crystal; space group; functional; result
orthorhombic YZr₅Zn₆; Immm, orthorhombic; DFT-r2SCAN; "colour CIELAB (L*) 79; colour CIELAB (a*) 1; colour CIELAB (b*) 2; colour CIELAB (C*) 2"
tetragonal Li₂TlPS₄; I4̄2m, tetragonal; DFT-r2SCAN; computed band gap 2.33 eV
orthorhombic Eu(TeO₃)Cl; Pnma, orthorhombic; DFT-r2SCAN; "field gradient Vzz (Te) -45.5 ×10²¹ V/m²; field gradient's asymmetry (Te) 0.25; field gradient Vzz (Cl) 4.04 ×10²¹ V/m²; field gradient's asymmetry (Cl) 0.30; quadrupole coupling size (Cl) 7.98 MHz; highest NQR line (Cl) 4.05 MHz"
tetragonal La₂Ce₂O₅Se₂; I4/mmm, tetragonal; DFT-r2SCAN; formation energy -3.26 eV/atom
monoclinic Sc₂Nb₄Zn₃C₃; C2/c, monoclinic; DFT-r2SCAN; "field gradient Vzz (Sc) 3.63 ×10²¹ V/m²; field gradient's asymmetry (Sc) 0.17; quadrupole coupling size (Sc) 19.3 MHz; highest NQR line (Sc) 4.13 MHz"
triclinic (C₁₀H₁₀N₂)(C₄O₄); P1̄, triclinic; r2SCAN+rVV10 shifted to the HSE06 gap; "refractive index at long wavelengths 1.84; electronic permittivity 3.38; refractive index at 589 nm 1.89; birefringence at long wavelengths 0.562; birefringence at 589 nm 0.628; Abbe number 20"
monoclinic Hg₅Tl₂Te; Cm, monoclinic; DFT-r2SCAN; "electrons per atom (filled shells, Hg 5d) 10; band centre from the Fermi level (filled shells, Hg 5d) -7.18 eV; electrons per atom (filled shells, Tl 6s) 1.9; band centre from the Fermi level (filled shells, Tl 6s) -5.94 eV; electrons per atom (filled shells, Tl 6p) 1.6; band centre from the Fermi level (filled shells, Tl 6p) -3.52 eV"
trigonal NaGaPH; P3m1, trigonal; DFT-r2SCAN; "nearest neighbours (Ga–H) 1.64 Å; nearest neighbours (Ga–P) 2.35 Å; nearest neighbours (Na–H) 2.41 Å"
CsRbSnCl4; I4mm; r2SCAN+rVV10; "nearest neighbours (Sn–Cl) 2.70 Å; nearest neighbours (Rb–Cl) 3.19 Å; nearest neighbours (Cs–Cl) 3.35 Å"
cubic magnesium cobalt sulfide (MgCo₂S₄); Fd3̄m, cubic; DFT-r2SCAN; distance to the next valence band 0.00 eV
orthorhombic LaGeBi; Cmcm, orthorhombic; r2SCAN+rVV10; "electrons per atom (filled shells, Ge 4p) 2.7; band centre from the Fermi level (filled shells, Ge 4p) -2.22 eV; electrons per atom (filled shells, Bi 6s) 1.7; band centre from the Fermi level (filled shells, Bi 6s) -10.83 eV; electrons per atom (filled shells, Bi 6p) 3.2; band centre from the Fermi level (filled shells, Bi 6p) -2.60 eV"
rhombohedral ScHfN₂; R3̄m, rhombohedral; DFT-r2SCAN; "absorption of a small sphere in water (400 to 700 nm) 46 μm²/μm³; absorption of a small sphere in water (700 to 1350 nm) 2.1 μm²/μm³"